Computed values

Crystal & Functional & Remark & Electron barrier [eV] & Hole barrier [eV] \\
\hline
Mg/Cd₂SeTe(110) contact & r2SCAN with HSE06 band edges & this method failed a lab check: a barrier's change between two contacts on one III–V crystal; this method failed a lab check: a barrier's change between two nitrides or other such compounds on Si or Ge & -0.373 & 1.47 \\
IrSi/Ge(100) contact & r2SCAN with HSE06 band edges & - & 0.592 & 0.0610 \\
Al(111) (Fm-3m) deposited on Cu₃PSe₄(010) (Pmn2₁) & r2SCAN+rVV10 with HSE06 band edges & this method failed a lab check: a barrier's change between two metals on one substrate & 0.615 & 0.457 \\
SrHg(100) (Pm-3m) deposited on CaH₂(011) (Pnma) & r2SCAN+rVV10 with HSE06 band edges & this method failed a lab check: a barrier's change between two metals on one substrate & 1.47 & 2.66 \\
VN(100) (Fm-3m) deposited on BiOI(001) (P4/nmm) & r2SCAN+rVV10 with HSE06 band edges & this method failed a lab check: a barrier's change between two metals on one substrate & -0.499 & 2.51 \\
Al(100) (Fm-3m) deposited on CaZrO₃(010) (Pnma) & r2SCAN+rVV10 with HSE06 band edges & this method failed a lab check: a barrier's change between two metals on one substrate & 1.33 & 4.31 \\
MoSi2 on CdS(000-1) & r2SCAN with HSE06 band edges & this method failed a lab check: a barrier's change between two contacts on one III–V crystal; this method failed a lab check: a barrier's change between two nitrides or other such compounds on Si or Ge & 0.000285 & 2.16 \\
InTe(110) (Fm-3m) deposited on Y₃Al₅O₁₂(110) (Ia-3d) & r2SCAN+rVV10 with HSE06 band edges & this method failed a lab check: a barrier's change between two metals on one substrate & 2.65 & 3.60 \\